According to r2SCAN, cubic Ir₄HfMg₃ in Im3̄m, no. 229 has a net magnetic moment of 0.00 μB per atom.